Calculated properties

Q: What does r²SCAN give for Cu7Ag2 in I4/mmm?
A: The bulk modulus is 141 GPa.

Task: estimate the r²SCAN result for Mg2Ag3 in I4/mmm.
Answer: bulk modulus 76 GPa

Task: estimate the r²SCAN result for Hf$_{3}$AuC$_{2}$ in #194.
Answer: bulk modulus 183 GPa

Q: What does r2SCAN+rVV10 give for Cu$_{2}$Ga$_{2}$Te$_{3}$Se in #5?
A: The bulk modulus is 61 GPa.